{"formula": "3C-SiC", "sg": "#216", "case": "point defect In_C, defect conc. 1E20/cm3, q = +2, 3 unpaired e⁻, excl. free-carrier scattering", "xc": "r2SCAN + T-matrix and Boltzmann transport", "remark": "this method missed its lab check on dopants that give free carriers; leaves out scattering by the defect's spin or reorientation", "average phonon-defect relaxation rate 1/τ at 2 THz, mass mismatch only [ns⁻¹]": 1.1, "average phonon-defect relaxation rate 1/τ at 3 THz, mass mismatch only [ns⁻¹]": 9.2, "average phonon-defect relaxation rate 1/τ at 4 THz, mass mismatch only [ns⁻¹]": 68, "average phonon-defect relaxation rate 1/τ at 6 THz, mass mismatch only [ns⁻¹]": 320, "average phonon-defect relaxation rate 1/τ at 8 THz, mass mismatch only [ns⁻¹]": 84, "average phonon-defect relaxation rate 1/τ at 12 THz, mass mismatch only [ns⁻¹]": 73}
{"formula": "monoclinic ZrO2", "sg": "P21/c", "case": "Mg on Zr's site, charge -2, no free-carrier scattering, 1e20 defects/cm³", "xc": "r2SCAN + T-matrix and Boltzmann transport", "remark": "this method missed its lab check on dopants that give free carriers; the host's anharmonic force constants fit less well than usual", "average phonon-defect relaxation rate 1/τ at 1.5 THz, mass mismatch only [ns⁻¹]": 0.25, "average phonon-defect relaxation rate 1/τ at 2 THz, mass mismatch only [ns⁻¹]": 0.75, "average phonon-defect relaxation rate 1/τ at 3 THz, mass mismatch only [ns⁻¹]": 4.1, "average phonon-defect relaxation rate 1/τ at 4 THz, mass mismatch only [ns⁻¹]": 12, "average phonon-defect relaxation rate 1/τ at 6 THz, mass mismatch only [ns⁻¹]": 55, "average phonon-defect relaxation rate 1/τ at 8 THz, mass mismatch only [ns⁻¹]": 53}
{"formula": "cubic CdTe", "case": "point defect Zn_Cd, defect conc. 1E20/cm³, charge 0", "xc": "r2SCAN + T-matrix and Boltzmann transport", "remark": "this method missed its lab check; a lower structure may have been missed; this charge state may not be the stable one", "average phonon-defect relaxation rate 1/τ at 0.5 THz, mass mismatch only [ns⁻¹]": 0.034, "average phonon-defect relaxation rate 1/τ at 1 THz, mass mismatch only [ns⁻¹]": 2.4, "average phonon-defect relaxation rate 1/τ at 1.5 THz, mass mismatch only [ns⁻¹]": 13}
{"formula": "β-Ga2O3", "case": "point defect Se_O, O site (CN = 3, two octahedral Ga neighbors), charge state 0, defect density 1e20 cm^-3", "xc": "r2SCAN + T-matrix and Boltzmann transport", "remark": "this method missed its lab check", "average phonon-defect relaxation rate 1/τ at 1.5 THz, mass mismatch only [ns⁻¹]": 0.39, "average phonon-defect relaxation rate 1/τ at 2 THz, mass mismatch only [ns⁻¹]": 1.7, "average phonon-defect relaxation rate 1/τ at 3 THz, mass mismatch only [ns⁻¹]": 21, "average phonon-defect relaxation rate 1/τ at 4 THz, mass mismatch only [ns⁻¹]": 27, "average phonon-defect relaxation rate 1/τ at 6 THz, mass mismatch only [ns⁻¹]": 26}